Ca2Ag5Zn (space group Cmcm)
functional: r2SCAN
maximum ρλ over the transport axes: 27.5 ×10⁻¹⁶ Ω m²

Rh3CuIn2 (space group P4/mmm)
functional: r2SCAN
maximum ρλ over the transport axes: 18.7 ×10⁻¹⁶ Ω m²

Sr5Au2N2 (space group C2/m, no. 12)
functional: r2SCAN+rVV10
maximum ρλ over the transport axes: 84.1 ×10⁻¹⁶ Ω m²

Ba2Pd3AuSb4 (space group P-4m2, no. 115)
functional: r2SCAN+rVV10
maximum ρλ over the transport axes: 32.8 ×10⁻¹⁶ Ω m²

CrNi2Si3 (space group Pmc21)
functional: r2SCAN
maximum ρλ over the transport axes: 72.4 ×10⁻¹⁶ Ω m²

Ba2AgZn4Si3 (space group P-4m2, no. 115)
functional: r2SCAN
maximum ρλ over the transport axes: 43.0 ×10⁻¹⁶ Ω m²

Ta3Zn (space group P4/mmm, no. 123)
functional: r2SCAN
maximum ρλ over the transport axes: 12.2 ×10⁻¹⁶ Ω m²

Y5Zn2Te (space group I4/mcm, no. 140)
functional: r2SCAN
maximum ρλ over the transport axes: 51.3 ×10⁻¹⁶ Ω m²
spin polarization of the current: 14 %